DFT results

formula	case	functional	remark	highest occupied electronic level measured from that of the polar Pca2_1 film, with energies lined up at the anions [eV]	E_CBM − E_CBM(polar Pca21 film), aligned at the anions [eV]
monoclinic (P21/c) HfO2 with Sr on 6.25% of the cation sites and compensating vacancies on 3.12% of the O sites	clamped to the polar phase's (001) plane at -2% biaxial strain, in its own lowest orientation, one quasi-random Hf30Sr2O62 cell	HSE06 on r²SCAN+rVV10 geometries	not checked against measurements	0.03	-0.04
O-deficient orthorhombic Pca2_1 Hf0.5Zr0.5O2 with uncompensated vacancies on 1.56% of the O sites	epitaxial constraint: polar phase (001), biaxial strain 0%, orientation of lowest energy for this phase, 1 SQS, Hf16Zr16O63	HSE06 on r²SCAN+rVV10 geometries	not checked against measurements	0.00	0.00
gallium-doped tetragonal ZrO2 (space group P42/nmc) with Ga on 12.5% of its cation sites and compensating vacancies on 3.12% of its O sites	epitaxial constraint: polar phase (111), biaxial strain 0%, orientation of lowest energy for this phase, 1 SQS, Zr28Ga4O62	HSE06 on r²SCAN+rVV10 geometries	not checked against measurements; the polar phase is strongly distorted; the tetragonal cell is distorted, and is tetragonal only on average	-0.03	-0.03
antipolar orthorhombic (Pbca) Hf0.5Zr0.5O2 with Al on 6.25% of the cation sites and Ta on 6.25% of the cation sites	clamped to the polar phase's (001) plane at 0% biaxial strain, in its own lowest orientation, one quasi-random Hf14Zr14Al2Ta2O64 cell	HSE06 on r²SCAN+rVV10 geometries	not checked against measurements	-0.05	-0.14